Simulation summary

crystal; symmetry; case; method; result
Au4InSb3; Cmmm; -0.75% biaxial strain in the (010) plane; r2SCAN; "longest distance from Au to its first shell of neighbours 2.869 Å; strain normal to the (010) plane 0.536 %"
samarium gold germanide (SmAuGe); Cmc2_1; -1% equibiaxial strain in (0001); PBEsol; "longest distance from Au to its first shell of neighbours 2.557 Å; strain normal to the (0001) plane 1.723 %"
yttrium gold tin sulfide (YAuSnS3); Cmcm; +0.75% equibiaxial strain in (001); r2SCAN; "longest distance from Au to its first shell of neighbours 2.327 Å; strain normal to the (001) plane -0.287 %"
AuGeRhS4; Imma; -0.75% equibiaxial strain in (100); HSE06; "longest distance from Au to its first shell of neighbours 2.448 Å; strain normal to the (100) plane 0.654 %"
Y4AuAsSe2; P2/m; +0.8% uniaxial strain along [010]; r2SCAN; "longest distance from Au to its first shell of neighbours 2.900 Å; mean transverse strain -0.262 %"
Pt-Au-Ag compound PtAuAg10; Cm; +1.6% [010] uniaxial strain; r2SCAN; "longest distance from Au to its first shell of neighbours 2.937 Å; mean transverse strain -0.437 %"
AuIn2; Pnma; -2% biaxial strain in the (001) plane; r2SCAN; "longest distance from Au to its first shell of neighbours 3.231 Å; strain normal to the (001) plane 3.077 %"
Mg-Pd-Ag-Au compound Mg2Pd5Ag3Au2; Cm; 5 GPa; r2SCAN; "longest distance from Au to its first shell of neighbours 2.829 Å; change in volume -3.368 %"
Au8In2Bi; P-1; +0.8% biaxial strain in the (100) plane; r2SCAN; longest distance from Au to its first shell of neighbours 3.286 Å
RbZnAuTe2; Cmme; +1.2% biaxial strain in the (010) plane; HSE06; "longest distance from Au to its first shell of neighbours 2.595 Å; strain normal to the (010) plane -1.002 %"
Ti-Au-Sn compound TiAu6Sn; C2/m; +1.5% equibiaxial strain in (001); r2SCAN; "longest distance from Au to its first shell of neighbours 3.103 Å; strain normal to the (001) plane -2.516 %"
Eu-Au compound EuAu; Cmcm; +1.6% equibiaxial strain in (001); PBEsol; "longest distance from Au to its first shell of neighbours 3.219 Å; strain normal to the (001) plane -1.758 %"
Ir-Au compound Ir5Au; Cmmm; +1% equibiaxial strain in (100); r2SCAN; "longest distance from Au to its first shell of neighbours 2.830 Å; strain normal to the (100) plane -0.913 %"
Au-In compound Au6In5; C2/m; -3% [100] uniaxial strain; r2SCAN; "longest distance from Au to its first shell of neighbours 3.668 Å; mean transverse strain 1.388 %"
V-Au compound VAu2; Cmcm; +2.4% equibiaxial strain in (010); PBEsol; "longest distance from Au to its first shell of neighbours 2.912 Å; strain normal to the (010) plane -1.509 %"
Ni8PdAuSn2; P-1; -; r2SCAN; longest distance from Au to its first shell of neighbours 2.747 Å
Cu-Pt-Au compound Cu7PtAu; Imm2; +1.6% equibiaxial strain in (100); r2SCAN; "longest distance from Au to its first shell of neighbours 2.712 Å; strain normal to the (100) plane -1.565 %"
Au-Ag-Sn compound AuAg2Sn4; C2/m; +1.5% equibiaxial strain in (001); r2SCAN; "longest distance from Au to its first shell of neighbours 3.014 Å; strain normal to the (001) plane -1.508 %"
Au2GeSe3; Cmc2_1; -; r²SCAN+D3(BJ); longest distance from Au to its first shell of neighbours 2.442 Å
Mn-Au-Ag compound MnAu2Ag6; P-1; +2% [100] uniaxial strain; PBEsol; "longest distance from Au to its first shell of neighbours 2.915 Å; mean transverse strain -0.793 %"
Ti-Ag-Au compound Ti3Ag3Au; Cmmm; -; PBEsol; longest distance from Au to its first shell of neighbours 3.315 Å
Au-Cu compound Au3Cu7; C2/m; -1.2% [100] uniaxial strain; r2SCAN; "longest distance from Au to its first shell of neighbours 2.798 Å; mean transverse strain 0.436 %"
AuCClSe; Cmcm; -; HSE06+D3; longest distance from Au to its first shell of neighbours 1.883 Å
silver gold sulfide (AgAuS2); C2/m; +0.75% equibiaxial strain in (010); r²SCAN+D3(BJ); "longest distance from Au to its first shell of neighbours 2.373 Å; strain normal to the (010) plane -0.357 %"
Rh-Au-Cu compound RhAuCu4; Pmmm; -1.5% equibiaxial strain in (001); r2SCAN; "longest distance from Au to its first shell of neighbours 2.850 Å; strain normal to the (001) plane 2.226 %"
La-Ni-Au compound La2Ni2Au; Cmmm; -2.4% equibiaxial strain in (001); r2SCAN; "longest distance from Au to its first shell of neighbours 2.691 Å; strain normal to the (001) plane 2.640 %"
La-Pd-Au compound La2Pd2Au3; C2/m; +1.5% equibiaxial strain in (010); r2SCAN; "longest distance from Au to its first shell of neighbours 3.323 Å; strain normal to the (010) plane -1.927 %"
aluminum gold oxide (Al3AuO6); P-1; -; HSE06; longest distance from Au to its first shell of neighbours 1.980 Å
Sr-Au-Zn compound Sr4AuZn3; Pmm2; -; r2SCAN; longest distance from Au to its first shell of neighbours 2.688 Å
AuClS2; C222_1; +0.5% [100] uniaxial strain; HSE06+D3; "longest distance from Au to its first shell of neighbours 2.470 Å; mean transverse strain -0.218 %"
CaAu2GeS2Se2; C2; -2.4% biaxial strain in the (100) plane; HSE06+D3; "longest distance from Au to its first shell of neighbours 2.425 Å; strain normal to the (100) plane 3.432 %"
Fe-Pt-Au-Ir compound Fe2PtAu3Ir2; Pmmm; -; PBEsol; longest distance from Au to its first shell of neighbours 2.787 Å